Simulation summary

orthorhombic aluminum arsenate (AlAsO4) (P2_12_12) by r2SCAN meta-GGA => total magnetic moment per atom 0.00 μ_B/atom